Simulation summary

At the r2SCAN on r2SCAN+rVV10 geometries level, intact adsorbed AlF3 on α-cristobalite SiO$_{2}$(101) with 4.9 Q³ silanols/nm² (coverage 0.61 per nm²) shows a shift of the vacuum level by the adsorbate (relative to the adsorbate-free surface) of 0.50 eV.